DFT results

Cs$_2$RbGa$_9$ in I$\bar{4}$m2
functional: PET-OMat-S (machine-learned potential)
formation energy from the elements: -0.16 eV per atom